orthorhombic Rb2CuTaS4 (rubidium copper tantalum sulfide) in Fddd by r²SCAN with independent particles and HSE06's gap, at 589 nm → birefringence at 589 nm (if below the direct band gap) 0.230, refractive index n at 589 nm (below the direct band gap) 2.21